First-principles data

According to ωB97X-D3(BJ), the transition state of the gas-phase silylation Ir(acac)(CO)2 + Si2Cl6 → Ir(SiCl3)(CO)2 + SiCl3OC(CH3)(CHC(CH3)(O)) (singlet path; acac: acetylacetonate) has a magnitude of the imaginary frequency of 90 cm-1, a Ir-Cl distance (additional bond between the two reactants) of 2.37 Å, a Ir-Cl Mayer bond order (additional bond between the two reactants) of 0.55 and a total Hirshfeld charge on the first reactant's atoms of 0.25 e.
According to ωB97X-D3(BJ), the transition state of the gas-phase oxidative addition Mo(EtCp)2 + H2O → MoH(EtCp)2(OH) (on the singlet surface) has a magnitude of the imaginary frequency of 1329 cm-1 and a total Hirshfeld charge on the first reactant's atoms of 0.16 e.
At the ωB97X-D3(BJ) level, the gas-phase TS for protolytic formation of Ta(CH₃CH₂O)(CH₃)₃Cl from Ta(CH₃)₃Cl₂ and CH₃CH₂OH with release of HCl (on the singlet surface) shows a magnitude of the imaginary frequency of 707 cm-1 and a total Hirshfeld charge on the first reactant's atoms of -0.11 e.
At the B3LYP-D4/C-PCM level, the first transition state in the aqueous cleavage of the Zn-O bond of Zn(OH)(H2O)2-OZn(OH)(H2O)2 (a cluster model of an oxide of In, Ga, Zn or Sn, such as IGZO or ITO) by H2SO4 (3 further explicit waters, etchant at 1 mol/L, its parts already together, a path on which the metal first binds the new group; at this point: Zn-O forms) shows a magnitude of the imaginary frequency of 64 cm-1 and a Zn-O distance (forming bond) of 2.639 Å.
According to ωB97X-D3(BJ), the transition state of the gas-phase oxidative addition Rh(C2H4)2(acac) + N2H4 → Rh(C2H4)2(acac)(NH2)2 (singlet path; acac: acetylacetonate) (remark: spin-contaminated) has a magnitude of the imaginary frequency of 644 cm-1, a total Hirshfeld charge on the first reactant's atoms of 0.00 e and a magnitude of the net spin population on the first reactant's atoms of 0.39.
According to ωB97X-D3(BJ), the transition state of the gas-phase ligand exchange IrCl(CO)3 + SiH2Cl2 → IrH(CO)3 + SiHCl3 (singlet path, step 2 of 2) has a magnitude of the imaginary frequency of 130 cm-1, a Ir-Si distance (additional bond between the two reactants) of 2.61 Å, a Ir-Si Mayer bond order (additional bond between the two reactants) of 0.42 and a total Hirshfeld charge on the first reactant's atoms of 0.15 e.
According to ωB97X-D3(BJ), the SiBr₄ + SiH(CH₃)₃ → SiHBr₃ + SiBr(CH₃)₃ ligand-exchange transition state in the gas phase (on the singlet surface) has a magnitude of the imaginary frequency of 210 cm-1, a Si-Si distance (additional bond between the two reactants) of 2.99 Å, a Si-Si Mayer bond order (additional bond between the two reactants) of 0.16 and a total Hirshfeld charge on the first reactant's atoms of -0.21 e.
According to ωB97X-D3(BJ), the TS for gas-phase protolytic ligand exchange between RuF₅ and HN(CH₃)₂ forming Ru(N(CH₃)₂)F₄ with release of HF (along the doublet reaction coordinate) (remark: spin-contaminated) has a magnitude of the imaginary frequency of 1408 cm-1, a total Hirshfeld charge on the first reactant's atoms of -0.21 e and a net spin population on the first reactant's atoms of 1.20.
According to ωB97X-D3(BJ), the TiHCl₃ + SiH₄ → TiH₂Cl₂ + SiH₃Cl ligand-exchange transition state in the gas phase (on the singlet surface) has a magnitude of the imaginary frequency of 243 cm-1, a Ti-Si distance (additional bond between the two reactants) of 2.60 Å, a Ti-Si Mayer bond order (additional bond between the two reactants) of 0.43, a Ti-H distance (additional bond between the two reactants) of 2.11 Å, a Ti-H Mayer bond order (additional bond between the two reactants) of 0.20 and a total Hirshfeld charge on the first reactant's atoms of -0.10 e.
At the ωB97X-D3(BJ) level, the gas-phase TS for protolytic formation of SiH₂(CH₃)₂ from SiH(CH₃)₃ and H₂ with release of CH₄ (on the singlet surface) shows a magnitude of the imaginary frequency of 1528 cm-1, a Si-H distance (additional bond between the two reactants) of 1.66 Å, a Si-H Mayer bond order (additional bond between the two reactants) of 0.31 and a total Hirshfeld charge on the first reactant's atoms of 0.04 e.
According to ωB97X-D3(BJ), the transition state of the gas-phase abstraction MoH2(EtCp)2 + OH → MoH2(cyclo[C(CH2CH2)CHCHCHCH])(EtCp) + H2O (along the doublet reaction coordinate) has a magnitude of the imaginary frequency of 717 cm-1, a total Hirshfeld charge on the first reactant's atoms of 0.10 e and a net spin population on the first reactant's atoms of 0.36.
According to ωB97X-D3(BJ), the saddle point for the gas-phase SiH₂I₂ + Si₂Cl₆ → SiH₂ISiCl₃ + SiCl₃I silylation reaction (on the singlet surface) has a magnitude of the imaginary frequency of 179 cm-1 and a total Hirshfeld charge on the first reactant's atoms of 0.37 e.
According to ωB97X-D3(BJ), the transition state of the gas-phase protolysis Rh(EtCp)(cod) + N2H4 → Rh(NH2NH)(cod) + EtCpH (singlet path; EtCpH: 1-ethylcyclopentadiene, cod: 1,5-cyclooctadiene) has a magnitude of the imaginary frequency of 722 cm-1 and a total Hirshfeld charge on the first reactant's atoms of 0.08 e.
At the ωB97X-D3(BJ) level, the transition state of the gas-phase ligand exchange RhHCl2 + SiH4 → RhH2Cl + SiH3Cl (triplet path) shows a magnitude of the imaginary frequency of 338 cm-1, a Rh-Si distance (additional bond between the two reactants) of 2.41 Å, a Rh-Si Mayer bond order (additional bond between the two reactants) of 0.53, a Rh-H distance (additional bond between the two reactants) of 1.94 Å, a Rh-H Mayer bond order (additional bond between the two reactants) of 0.25 and a total Hirshfeld charge on the first reactant's atoms of -0.05 e.
At the ωB97X-D3(BJ) level, the gas-phase TS for protolytic formation of SiHF₃ from SiHF₂CH₃ and HF with release of CH₄ (on the singlet surface) shows a magnitude of the imaginary frequency of 972 cm-1, a Si-H distance (additional bond between the two reactants) of 1.79 Å, a Si-H Mayer bond order (additional bond between the two reactants) of 0.15 and a total Hirshfeld charge on the first reactant's atoms of 0.07 e.
At the ωB97X-D3(BJ) level, the transition state of the gas-phase protolysis SiCl(CH3)3 + CH3C(O)OH → Si(CH3)3(OC(CH3)(O)) + HCl (singlet path) shows a magnitude of the imaginary frequency of 148 cm-1 and a total Hirshfeld charge on the first reactant's atoms of -0.18 e.
At the ωB97X-D3(BJ) level, the TS for gas-phase protolytic ligand exchange between RhCl₃ and CH₃C(O)OH forming Rh(CH₃C(O)O)Cl₂ with release of HCl (on the singlet surface) shows a magnitude of the imaginary frequency of 366 cm-1 and a total Hirshfeld charge on the first reactant's atoms of -0.04 e.
At the ωB97X-D3(BJ) level, the transition state of the gas-phase ligand exchange NbH3Cp2 + AlCl3 → NbH3CpCl + AlCpCl2 (singlet path, step 2 of 2) shows a magnitude of the imaginary frequency of 88 cm-1, a Nb-Cl distance (additional bond between the two reactants) of 2.63 Å, a Nb-Cl Mayer bond order (additional bond between the two reactants) of 0.44 and a total Hirshfeld charge on the first reactant's atoms of 0.08 e.
At the ωB97X-D3(BJ) level, the gas-phase TS for protolytic formation of Ga(CH₃O)₃ from Ga(C₂H₅)(CH₃O)₂ and CH₃OH with release of C₂H₆ (on the singlet surface) shows a magnitude of the imaginary frequency of 1452 cm-1, a Ga-H distance (additional bond between the two reactants) of 1.83 Å, a Ga-H Mayer bond order (additional bond between the two reactants) of 0.14 and a total Hirshfeld charge on the first reactant's atoms of 0.02 e.
According to ωB97X-D3(BJ), the transition state of the gas-phase oxidative addition Ru(cymene) + H2S → RuH(cymene)(SH) (triplet path; cymene: p-cymene) has a magnitude of the imaginary frequency of 489 cm-1, a total Hirshfeld charge on the first reactant's atoms of -0.07 e and a net spin population on the first reactant's atoms of 1.85.